PBEsol on rescaled r2SCAN geometries predicts that an excess fluorine atom in a-Ti47N33O20 (average over simulation cells, lowest-energy site half occupied, in equilibrium with F2 treated as an ideal gas) (remark: not checked against measurements; a site's energy may be too low, if the glass itself settled; a most stable site has a host atom moved to another place, and a lower one may have been missed; the glass itself settled at a site, which makes this unsure; a cell of the glass isn't fully settled; a learned potential made the glass) has a base-10 logarithm of the gas pressure in bar at 25 °C of -151.5, a base-10 logarithm of the gas pressure in bar at 100 °C of -119.4 and a base-10 logarithm of the gas pressure in bar at 400 °C of -62.5.